Relaxed structures from a DFT study of Al(CH3) adsorbed on Al-terminated Al3Ta(110) precovered with 9.3 C per nm²

They can include metastable forms and reference structures, such as a clean host or a free molecule. Learned potentials proposed many of the starting structures, and made any amorphous part.

A slab (Al67C14H3Ta18), relaxed in rev-vdW-DF2 with the first 48 atoms held:
102
Lattice="10.8783 0 0 -2.7196 12.8247 0 0 0 25" pbc="T T F"
Al 1.36 2.138 6
Al 4.079 2.138 6
Al 6.799 2.138 6
Al 9.518 2.138 6
Al -1.36 6.412 6
Al 1.36 6.412 6
Al 4.079 6.412 6
Al 6.799 6.412 6
Al -1.36 10.687 6
Al 1.36 10.687 6
Al 4.079 10.687 6
Al 6.799 10.687 6
Al 0 0 7.36
Ta 2.72 0 7.36
Al 5.439 0 7.36
Ta 8.159 0 7.36
Ta 0 4.275 7.36
Al 2.72 4.275 7.36
Ta 5.439 4.275 7.36
Al 8.159 4.275 7.36
Al 0 8.55 7.36
Ta 2.72 8.55 7.36
Al 5.439 8.55 7.36
Ta 8.159 8.55 7.36
Al 1.36 2.138 8.72
Al 4.079 2.138 8.72
Al 6.799 2.138 8.72
Al 9.518 2.138 8.72
Al -1.36 6.412 8.72
Al 1.36 6.412 8.72
Al 4.079 6.412 8.72
Al 6.799 6.412 8.72
Al -1.36 10.687 8.72
Al 1.36 10.687 8.72
Al 4.079 10.687 8.72
Al 6.799 10.687 8.72
Ta 0 0 10.079
Al 2.72 0 10.079
Ta 5.439 0 10.079
Al 8.159 0 10.079
Al 0 4.275 10.079
Ta 2.72 4.275 10.079
Al 5.439 4.275 10.079
Ta 8.159 4.275 10.079
Ta 0 8.55 10.079
Al 2.72 8.55 10.079
Ta 5.439 8.55 10.079
Al 8.159 8.55 10.079
Al 9.377 2.033 11.268
Al 1.224 2.11 11.272
Al 6.603 2.146 11.298
Al 4.123 10.777 11.349
Al 3.962 2.138 11.353
Al 4.188 6.43 11.391
Al 6.866 6.434 11.369
Al -1.237 10.73 11.407
Al 1.393 10.685 11.438
Al 6.967 10.733 11.393
Al -1.284 6.274 11.547
Al 1.465 6.378 11.537
Ta 8.378 8.43 12.722
Al 10.582 0.153 12.822
Ta -0.196 3.803 12.832
Al 8.001 3.751 12.827
Ta 3.042 8.695 12.788
Ta 2.417 0.264 12.931
Ta 5.305 4.25 12.867
Ta 7.498 0.199 12.964
Al 5.672 9.13 12.985
Al 2.479 3.616 13.149
Al 0.169 8.544 13.077
C 1.047 2.026 13.374
C 6.632 2.241 13.387
C 4.406 10.827 13.449
C 7.375 10.14 13.472
C 1.735 7.286 13.56
Al 4.947 1.168 13.672
C -1.274 6.993 13.726
Al 2.496 11.295 13.826
Al 6.186 6.78 13.883
Al 0.448 5.999 14.093
Al -1.588 10.557 14.079
C 9.141 0.322 14.2
C 6.871 4.996 14.178
C 3.799 4.487 14.324
Al 3.398 6.403 14.312
C 4.617 7.942 14.303
C 9.302 3.632 14.549
Al 8.682 5.523 14.609
Al 6.195 11.231 14.678
C -0.888 12.144 14.829
Al 10.12 1.89 14.954
C 3.671 1.41 15.203
Al 7.13 3.225 15.164
Al 1.672 1.25 15.37
Al 4.398 9.539 15.486
Al 0.949 12.271 15.549
Al 4.5 3.147 15.606
H 2.255 9.027 16.835
C 3.253 9.416 17.091
H 3.127 10.386 17.591
H 3.72 8.718 17.808

A slab (Al67C14H3Ta18), relaxed in rev-vdW-DF2 with the first 48 atoms held:
102
Lattice="10.8783 0 0 -2.7196 12.8247 0 0 0 25" pbc="T T F"
Al 1.36 2.138 6
Al 4.079 2.138 6
Al 6.799 2.138 6
Al 9.518 2.138 6
Al -1.36 6.412 6
Al 1.36 6.412 6
Al 4.079 6.412 6
Al 6.799 6.412 6
Al -1.36 10.687 6
Al 1.36 10.687 6
Al 4.079 10.687 6
Al 6.799 10.687 6
Al 0 0 7.36
Ta 2.72 0 7.36
Al 5.439 0 7.36
Ta 8.159 0 7.36
Ta 0 4.275 7.36
Al 2.72 4.275 7.36
Ta 5.439 4.275 7.36
Al 8.159 4.275 7.36
Al 0 8.55 7.36
Ta 2.72 8.55 7.36
Al 5.439 8.55 7.36
Ta 8.159 8.55 7.36
Al 1.36 2.138 8.72
Al 4.079 2.138 8.72
Al 6.799 2.138 8.72
Al 9.518 2.138 8.72
Al -1.36 6.412 8.72
Al 1.36 6.412 8.72
Al 4.079 6.412 8.72
Al 6.799 6.412 8.72
Al -1.36 10.687 8.72
Al 1.36 10.687 8.72
Al 4.079 10.687 8.72
Al 6.799 10.687 8.72
Ta 0 0 10.079
Al 2.72 0 10.079
Ta 5.439 0 10.079
Al 8.159 0 10.079
Al 0 4.275 10.079
Ta 2.72 4.275 10.079
Al 5.439 4.275 10.079
Ta 8.159 4.275 10.079
Ta 0 8.55 10.079
Al 2.72 8.55 10.079
Ta 5.439 8.55 10.079
Al 8.159 8.55 10.079
Al 1.247 2.111 11.201
Al 9.487 2.064 11.312
Al 4.082 2.202 11.264
Al 6.74 2.184 11.274
Al 4.241 6.361 11.418
Al 6.917 6.398 11.375
Al 4.133 10.773 11.358
Al 1.466 6.317 11.541
Al -1.308 10.686 11.5
Al -1.214 6.303 11.551
Al 6.803 10.63 11.633
Al 1.451 10.826 11.665
Ta -0.006 3.98 12.636
Ta 2.563 0.423 12.703
Al 8.153 3.757 12.827
Ta 5.466 4.198 12.84
Ta 8.475 8.378 12.784
Ta 7.929 0.305 12.937
Al 2.653 3.631 12.917
Al -0.021 0.107 13.026
Al 0.483 8.599 13.009
Ta 3.365 8.655 13.097
C 5.209 10.875 13.139
Al 5.282 0.734 13.199
C 1.23 2.103 13.29
C 6.767 2.182 13.324
C 2.024 7.134 13.46
C 1.878 10.2 13.703
C -1.088 7.213 13.801
Al 6.398 6.66 13.89
Al 6.102 9.276 14.005
Al 0.586 6.105 14.162
Al 3.683 6.151 14.228
C 4.769 7.833 14.332
C -1.229 12.061 14.329
C 9.434 0.63 14.358
C 7.198 4.856 14.352
Al 8.557 10.45 14.379
Al 3.59 11.278 14.376
C 3.862 0.693 14.607
C 3.538 4.198 14.611
Al 9.078 5.425 14.561
Al 0.709 11.54 14.604
Al -0.421 2.33 14.684
C -0.054 4.379 14.915
Al 1.924 1.019 15.237
Al 6.88 3.062 15.173
Al 4.416 2.507 15.273
Al 6.038 11.743 15.252
Al 1.781 3.934 15.775
C 2.032 4.361 17.683
H 2.099 5.454 17.822
H 2.949 3.922 18.106
H 1.177 4.003 18.278

A slab (Al67C14H3Ta18), relaxed in rev-vdW-DF2 with the first 48 atoms held:
102
Lattice="10.8783 0 0 -2.7196 12.8247 0 0 0 25" pbc="T T F"
Al 1.36 2.138 6
Al 4.079 2.138 6
Al 6.799 2.138 6
Al 9.518 2.138 6
Al -1.36 6.412 6
Al 1.36 6.412 6
Al 4.079 6.412 6
Al 6.799 6.412 6
Al -1.36 10.687 6
Al 1.36 10.687 6
Al 4.079 10.687 6
Al 6.799 10.687 6
Al 0 0 7.36
Ta 2.72 0 7.36
Al 5.439 0 7.36
Ta 8.159 0 7.36
Ta 0 4.275 7.36
Al 2.72 4.275 7.36
Ta 5.439 4.275 7.36
Al 8.159 4.275 7.36
Al 0 8.55 7.36
Ta 2.72 8.55 7.36
Al 5.439 8.55 7.36
Ta 8.159 8.55 7.36
Al 1.36 2.138 8.72
Al 4.079 2.138 8.72
Al 6.799 2.138 8.72
Al 9.518 2.138 8.72
Al -1.36 6.412 8.72
Al 1.36 6.412 8.72
Al 4.079 6.412 8.72
Al 6.799 6.412 8.72
Al -1.36 10.687 8.72
Al 1.36 10.687 8.72
Al 4.079 10.687 8.72
Al 6.799 10.687 8.72
Ta 0 0 10.079
Al 2.72 0 10.079
Ta 5.439 0 10.079
Al 8.159 0 10.079
Al 0 4.275 10.079
Ta 2.72 4.275 10.079
Al 5.439 4.275 10.079
Ta 8.159 4.275 10.079
Ta 0 8.55 10.079
Al 2.72 8.55 10.079
Ta 5.439 8.55 10.079
Al 8.159 8.55 10.079
Al 1.314 2.073 11.296
Al 4.047 2.143 11.305
Al 6.756 2.133 11.303
Al 9.452 2.075 11.286
Al 6.851 6.396 11.356
Al -1.395 10.723 11.402
Al 4.073 10.686 11.36
Al 6.852 10.736 11.354
Al 1.393 6.362 11.534
Al 4.171 6.433 11.511
Al 1.331 10.713 11.494
Al -1.297 6.416 11.636
Al 5.556 8.791 12.739
Ta -0.042 3.948 12.771
Ta 8.212 8.626 12.796
Ta 7.818 0.011 12.873
Ta 2.566 0.17 12.915
Al 2.61 3.696 12.938
Al 8.141 3.808 12.85
Ta 5.449 4.145 12.866
Ta 2.966 8.53 12.868
Al 10.726 0.475 12.957
Al 0.136 8.737 13.207
Al 5.315 1.046 13.326
C 6.976 2.173 13.389
C 4.522 10.443 13.417
C 1.136 2.188 13.462
C 4.487 7.383 13.65
C 0.83 10.847 13.583
C -1.413 7.253 13.755
Al 6.292 6.651 13.928
Al 2.87 11.328 13.916
C 1.645 7.535 14.068
Al 6.493 10.658 14.122
Al -1.44 10.753 14.067
Al 0.279 6.224 14.16
C 6.605 12.659 14.245
C 3.84 4.383 14.266
C 7.052 4.867 14.301
Al 3.185 6.248 14.495
C 3.865 0.982 14.607
Al 8.784 5.617 14.697
C -0.469 4.527 14.811
Al 6.865 3.073 15.221
C -1.234 12.337 15.178
Al 2.008 1.45 15.256
Al 0.717 11.985 15.337
Al -0.205 2.712 15.356
Al 4.322 2.799 15.413
Al 7.779 12.771 15.841
C 7.239 12.257 17.661
H 7.361 11.172 17.816
H 6.185 12.511 17.854
H 7.854 12.769 18.417

A slab (Al67C14H3Ta18), relaxed in rev-vdW-DF2 with the first 48 atoms held:
102
Lattice="10.8783 0 0 -2.7196 12.8247 0 0 0 25" pbc="T T F"
Al 1.36 2.138 6
Al 4.079 2.138 6
Al 6.799 2.138 6
Al 9.518 2.138 6
Al -1.36 6.412 6
Al 1.36 6.412 6
Al 4.079 6.412 6
Al 6.799 6.412 6
Al -1.36 10.687 6
Al 1.36 10.687 6
Al 4.079 10.687 6
Al 6.799 10.687 6
Al 0 0 7.36
Ta 2.72 0 7.36
Al 5.439 0 7.36
Ta 8.159 0 7.36
Ta 0 4.275 7.36
Al 2.72 4.275 7.36
Ta 5.439 4.275 7.36
Al 8.159 4.275 7.36
Al 0 8.55 7.36
Ta 2.72 8.55 7.36
Al 5.439 8.55 7.36
Ta 8.159 8.55 7.36
Al 1.36 2.138 8.72
Al 4.079 2.138 8.72
Al 6.799 2.138 8.72
Al 9.518 2.138 8.72
Al -1.36 6.412 8.72
Al 1.36 6.412 8.72
Al 4.079 6.412 8.72
Al 6.799 6.412 8.72
Al -1.36 10.687 8.72
Al 1.36 10.687 8.72
Al 4.079 10.687 8.72
Al 6.799 10.687 8.72
Ta 0 0 10.079
Al 2.72 0 10.079
Ta 5.439 0 10.079
Al 8.159 0 10.079
Al 0 4.275 10.079
Ta 2.72 4.275 10.079
Al 5.439 4.275 10.079
Ta 8.159 4.275 10.079
Ta 0 8.55 10.079
Al 2.72 8.55 10.079
Ta 5.439 8.55 10.079
Al 8.159 8.55 10.079
Al 1.256 2.1 11.222
Al 4.022 2.139 11.287
Al 9.414 2.112 11.282
Al 6.707 2.189 11.294
Al -1.266 6.34 11.429
Al 4.232 6.366 11.393
Al 6.934 6.427 11.394
Al 4.106 10.759 11.369
Al 6.823 10.647 11.536
Al -1.32 10.671 11.477
Al 1.433 6.361 11.63
Al 1.437 10.842 11.624
Ta 2.499 0.3 12.693
Ta -0.082 3.967 12.675
Ta 7.925 0.308 12.913
Al 10.769 0.329 12.861
Ta 5.378 4.122 12.879
Al 2.541 3.574 12.991
Al 8.129 3.79 13.021
Ta 8.471 8.366 12.961
Ta 3.08 8.495 12.972
C 5.314 10.919 13.019
Al 0.359 8.908 13.228
Al 5.253 0.703 13.264
C 1.13 2.097 13.358
C 6.705 2.209 13.357
C 1.62 7.145 13.641
C 2.042 10.229 13.642
Al 5.948 9.164 13.747
Al 6.222 6.609 13.839
Al -0.133 6.314 14.058
Al -1.619 10.953 14.139
C 4.567 7.732 14.163
C 9.395 0.558 14.34
C 3.796 4.234 14.327
C 6.867 4.816 14.355
Al 3.314 6.16 14.36
Al 3.747 11.152 14.383
C 9.892 4.199 14.511
C 3.765 0.626 14.608
Al 0.86 11.443 14.722
Al -0.46 2.224 14.829
C 9.179 7.263 14.83
C 7.598 9.936 14.754
Al 6.349 11.5 14.919
Al 8.498 5.471 15.136
Al 1.831 1.008 15.23
Al 6.628 3.019 15.23
Al 4.152 2.493 15.335
Al 8.645 8.758 15.948
C 8.96 9.017 17.868
H -1.96 10.082 18.14
H -0.94 8.616 18.173
H 8.188 8.492 18.455

A slab (Al67C14H3Ta18), relaxed in rev-vdW-DF2 with the first 48 atoms held:
102
Lattice="10.8783 0 0 -2.7196 12.8247 0 0 0 25" pbc="T T F"
Al 1.36 2.138 6
Al 4.079 2.138 6
Al 6.799 2.138 6
Al 9.518 2.138 6
Al -1.36 6.412 6
Al 1.36 6.412 6
Al 4.079 6.412 6
Al 6.799 6.412 6
Al -1.36 10.687 6
Al 1.36 10.687 6
Al 4.079 10.687 6
Al 6.799 10.687 6
Al 0 0 7.36
Ta 2.72 0 7.36
Al 5.439 0 7.36
Ta 8.159 0 7.36
Ta 0 4.275 7.36
Al 2.72 4.275 7.36
Ta 5.439 4.275 7.36
Al 8.159 4.275 7.36
Al 0 8.55 7.36
Ta 2.72 8.55 7.36
Al 5.439 8.55 7.36
Ta 8.159 8.55 7.36
Al 1.36 2.138 8.72
Al 4.079 2.138 8.72
Al 6.799 2.138 8.72
Al 9.518 2.138 8.72
Al -1.36 6.412 8.72
Al 1.36 6.412 8.72
Al 4.079 6.412 8.72
Al 6.799 6.412 8.72
Al -1.36 10.687 8.72
Al 1.36 10.687 8.72
Al 4.079 10.687 8.72
Al 6.799 10.687 8.72
Ta 0 0 10.079
Al 2.72 0 10.079
Ta 5.439 0 10.079
Al 8.159 0 10.079
Al 0 4.275 10.079
Ta 2.72 4.275 10.079
Al 5.439 4.275 10.079
Ta 8.159 4.275 10.079
Ta 0 8.55 10.079
Al 2.72 8.55 10.079
Ta 5.439 8.55 10.079
Al 8.159 8.55 10.079
Al 1.278 2.11 11.269
Al 9.466 2.051 11.264
Al 4.012 2.185 11.282
Al 6.689 2.161 11.258
Al 6.866 6.42 11.44
Al -1.321 10.699 11.393
Al 4.13 10.743 11.394
Al 1.484 6.308 11.545
Al -1.297 6.373 11.517
Al 4.187 6.394 11.496
Al 6.854 10.728 11.525
Al 1.385 10.813 11.567
Ta 2.603 0.298 12.684
Ta 8.229 8.447 12.726
Ta 7.948 0.365 12.825
Al 8.147 3.689 12.814
Ta 0.009 3.959 12.845
Ta 5.468 4.131 12.899
Ta 2.716 8.588 12.882
Al -0.021 8.845 12.957
Al 5.452 8.885 12.991
Al 0.004 0.127 13.055
Al 5.266 0.592 13.108
Al 2.642 3.313 13.308
C 1.589 5.087 13.343
C 1.096 2.021 13.421
C 6.696 2.156 13.366
C 1.591 10.211 13.642
C -1.049 7.104 13.657
C 7.026 9.968 13.685
Al 3.567 10.976 14.021
Al 3.371 5.749 14.135
Al 6.134 6.627 14.129
C 7.075 4.929 14.152
Al 0.852 6.677 14.247
C 9.348 0.347 14.34
Al -2.01 10.418 14.267
C 4.108 3.924 14.432
C -1.171 12.096 14.413
C 9.471 3.658 14.515
Al 8.897 5.586 14.477
C 3.931 0.725 14.659
C 2.572 7.449 14.737
Al 6.032 11.321 14.717
Al 0.752 11.606 14.738
Al 10.389 1.962 14.911
Al 4.995 2.342 15.208
Al 7.453 3.164 15.166
Al 1.968 1.043 15.252
Al 4.257 8.096 15.417
C 4.712 8.79 17.21
H 5.747 9.159 17.262
H 4.04 9.609 17.507
H 4.605 7.97 17.94

A slab (Al66C13Ta18), relaxed in rev-vdW-DF2 with the first 48 atoms held:
97
Lattice="10.8783 0 0 -2.7196 12.8247 0 0 0 25" pbc="T T F"
Al 1.36 2.138 6
Al 4.079 2.138 6
Al 6.799 2.138 6
Al 9.518 2.138 6
Al -1.36 6.412 6
Al 1.36 6.412 6
Al 4.079 6.412 6
Al 6.799 6.412 6
Al -1.36 10.687 6
Al 1.36 10.687 6
Al 4.079 10.687 6
Al 6.799 10.687 6
Al 0 0 7.36
Ta 2.72 0 7.36
Al 5.439 0 7.36
Ta 8.159 0 7.36
Ta 0 4.275 7.36
Al 2.72 4.275 7.36
Ta 5.439 4.275 7.36
Al 8.159 4.275 7.36
Al 0 8.55 7.36
Ta 2.72 8.55 7.36
Al 5.439 8.55 7.36
Ta 8.159 8.55 7.36
Al 1.36 2.138 8.72
Al 4.079 2.138 8.72
Al 6.799 2.138 8.72
Al 9.518 2.138 8.72
Al -1.36 6.412 8.72
Al 1.36 6.412 8.72
Al 4.079 6.412 8.72
Al 6.799 6.412 8.72
Al -1.36 10.687 8.72
Al 1.36 10.687 8.72
Al 4.079 10.687 8.72
Al 6.799 10.687 8.72
Ta 0 0 10.079
Al 2.72 0 10.079
Ta 5.439 0 10.079
Al 8.159 0 10.079
Al 0 4.275 10.079
Ta 2.72 4.275 10.079
Al 5.439 4.275 10.079
Ta 8.159 4.275 10.079
Ta 0 8.55 10.079
Al 2.72 8.55 10.079
Ta 5.439 8.55 10.079
Al 8.159 8.55 10.079
Al 1.248 2.105 11.212
Al 9.462 2.072 11.306
Al 4.064 2.186 11.264
Al 6.714 2.182 11.283
Al 6.914 6.408 11.342
Al 4.23 6.388 11.382
Al 4.109 10.756 11.359
Al -1.214 6.33 11.493
Al -1.332 10.691 11.516
Al 1.466 6.306 11.589
Al 6.782 10.642 11.625
Al 1.431 10.819 11.668
Ta 2.566 0.41 12.696
Ta -0.031 3.959 12.665
Ta 5.406 4.198 12.831
Ta 8.401 8.369 12.807
Ta 7.918 0.313 12.932
Al 8.12 3.737 12.883
Al -0.034 0.202 13.021
Al 2.604 3.574 12.988
Al 0.407 8.583 13.052
Ta 3.237 8.612 13.066
C 5.194 10.903 13.121
Al 5.259 0.76 13.256
C 1.188 2.101 13.343
C 6.692 2.251 13.365
C 1.9 7.094 13.543
C 1.842 10.194 13.713
Al 6.264 6.706 13.802
C -1.13 7.313 13.888
Al 6.006 9.287 13.987
Al 0.44 6.038 14.197
C 9.38 0.677 14.331
C 3.884 4.24 14.333
C 7.058 4.904 14.267
Al 3.546 6.183 14.333
C 4.665 7.834 14.313
C -1.267 12.036 14.283
Al 8.426 10.497 14.379
Al 3.566 11.27 14.366
Al 8.801 5.676 14.572
Al 0.669 11.539 14.594
C 3.817 0.696 14.65
C -0.625 4.31 14.656
Al -0.362 2.297 14.88
Al 6.757 3.16 15.2
Al 1.862 0.97 15.255
Al 4.291 2.529 15.329
Al 5.99 11.766 15.255
